Computed values

We ran MS2 on In2GaAs3 (P-4m2) (remark: doubtful: it includes the strain energy of another functional's geometry) and found that its ΔH_f is -0.24 eV atom⁻¹.

When Ni2InSn3 (P42/mcm, #132) is calculated with PET-OMat-S (machine-learned potential), the ΔH_f is -0.19 eV atom⁻¹.

When A15 V3Pd is calculated with SCAN (remark: doubtful: it includes the strain energy of another functional's geometry), the ΔH_f is -0.22 eV atom⁻¹.

When MgSn5Te6 (C2/m, #12) is calculated with DFT (r2SCAN), the ΔH_f is -0.37 eV atom⁻¹.

We ran DFT (LDA) on Y2SnTe4 (Cm, #8) (remark: doubtful: it includes the strain energy of another functional's geometry) and found that its ΔH_f is -1.03 eV atom⁻¹.

When TaGe (P213, #198) is calculated with DFT (PBEsol), the ΔH_f is -0.38 eV atom⁻¹.

When D022 trinickel aluminide is calculated with DFT (r2SCAN), the ΔH_f is -0.37 eV atom⁻¹. Experimentally, Ni3Al (Cu3Au type, Pm-3m) has a formation enthalpy of -37.6 kcal/mol.

We ran vdW-DF-cx on Co3Ru2 (P4/mmm, #123) (remark: doubtful: it includes the strain energy of another functional's geometry) and found that its ΔH_f is 0.15 eV atom⁻¹.

We ran PET-OMat-S (machine-learned potential) on FeNi2B (Pnma, #62) and found that its ΔH_f is -0.21 eV atom⁻¹.

We ran DFT (PBEsol) on Zr3CO (R-3, #148) and found that its ΔH_f is -1.53 eV atom⁻¹.

When InGa6As7 (R3, #146) is calculated with MACE-MPA-0+D3(BJ) (machine-learned potential), the ΔH_f is -0.29 eV atom⁻¹.

We ran MACE-MPA-0 (machine-learned potential) on Sr3AsClBr2 (P4/mmm, #123) and found that its ΔH_f is -1.99 eV atom⁻¹.

We ran MACE-MPA-0+D3(BJ) (machine-learned potential) on tetracyanoethylene (Pm-3m, #221) and found that its ΔH_f is 0.25 eV atom⁻¹.

When Zr5Au4Co (P4/mmm) is calculated with SevenNet-l3i5 (machine-learned potential), the ΔH_f is -0.44 eV atom⁻¹.

We ran hybrid DFT (HSE06) on AgAu2Sn4 (R-3m) (remark: doubtful: it includes the strain energy of another functional's geometry) and found that its ΔH_f is -0.05 eV atom⁻¹.

We ran RPA@r2SCAN on Li3MoO3Cl3 (R3) and found that its ΔH_f is -1.89 eV atom⁻¹.

We ran DFT (PBEsol) on SrAgO2 (P4/mmm, #123) and found that its ΔH_f is -1.58 eV atom⁻¹.

We ran revTPSS on Rb3SbBr6 (Fm-3m, #225) and found that its ΔH_f is -1.39 eV atom⁻¹.

When ScLuO3 (R-3c, #167) is calculated with DFT (r2SCAN), the ΔH_f is -3.62 eV atom⁻¹.

We ran r2SCAN+SOC on Ta2Ge (I4/mcm, #140) (remark: doubtful: it includes the strain energy of another functional's geometry) and found that its ΔH_f is -0.35 eV atom⁻¹.

We ran PET-OMat-S (machine-learned potential) on TaNbWMo (P4222) and found that its ΔH_f is -0.09 eV atom⁻¹.

When AgAu5Cu (Imm2, #44) is calculated with DFT (PBEsol), the ΔH_f is -0.02 eV atom⁻¹.

We ran DFT (PBEsol) on Zr4RuPd (P4/mmm, #123) and found that its ΔH_f is -0.45 eV atom⁻¹.

We ran DFT (r2SCAN) on BaLaFeRuO6 (P-421m, #113) and found that its ΔH_f is -2.41 eV atom⁻¹.